Calculated properties

* MnCa2Se3 [Cmcm], (001)-layered antiferromagnetic order: r²SCAN magnetic moment per atom 0.0 μ_B/atom
* Ni6MnCo2 [C2/m]: GGA-PBEsol magnetic moment per atom 1.1 μ_B/atom
* PdNiYb2Sb2 [P-4m2]: mBEEF (remark: 4f moments left out) magnetic moment per atom 0.0 μ_B/atom
* Pd6RhCr [P4/mmm], -2% biaxial strain parallel to (110): GGA-PBEsol (remark: doubtful) magnetic moment per atom 0.0 μ_B/atom
* Ni3Fe2Ge [P-3m1], under 1.5 GPa pressure: GGA-PBEsol magnetic moment per atom 1.0 μ_B/atom
* Co3Si [Fm-3m], using the Ru3Si cell parameters: WC magnetic moment per atom 1.1 μ_B/atom
* CuZn2P2O8 [P-1], -2.4% biaxial strain in the (100) plane: GGA-PBEsol magnetic moment per atom 0.1 μ_B/atom
* PtU [Cmcm], +3.6% biaxial strain parallel to (001): WC (remark: doubtful: a label or description may not fit the structure that was computed) magnetic moment per atom 0.6 μ_B/atom [experimental value: unstrained PtU (CrB type, Cmcm): saturation moment per atom 0.113 μB]
* NbHf2CrN4 [I-4m2], using the CrTi2NbN4 cell parameters: GGA-PBEsol magnetic moment per atom 0.3 μ_B/atom
* BiFeCu [P4/nmm], +0.8% uniaxial deformation along [001]: HSE magnetic moment per atom 0.9 μ_B/atom
* Fe3Pt12Al [P4/mmm], +2.25% biaxial strain in the (001) plane, other dimensions held: HISS magnetic moment per atom 0.5 μ_B/atom
* CsCl-type CoSi [Pm-3m], +0.5% uniaxial strain along [111]: OFR2 magnetic moment per atom 0.4 μ_B/atom
* MnCu4S5 [I-4], -2% biaxial strain in the (001) plane: HSE magnetic moment per atom 0.1 μ_B/atom
* neptunium tribromide (NpBr3) [P6_3/m], +1.6% biaxial strain parallel to (0001): GGA-PBEsol magnetic moment per atom 1.0 μ_B/atom
* MoKCs2Br6 [Fm-3m]: PBEsol+SOC magnetic moment per atom 0.3 μ_B/atom
* Pt2Mo3Co3 [Pmm2]: SOGGA magnetic moment per atom 0.3 μ_B/atom